Computed values

[r2SCAN meta-GGA] wurtzite aluminium nitride, Hg on the Al site, net spin 2 μB at charge +1 and 1 μB at charge 0 (remark: such energies were too low in their lab check): vertical emission energy if radiative (electron capture at charge +1) = 4.25 eV, vertical photoionization energy (hole release from charge +1) = 0.65 eV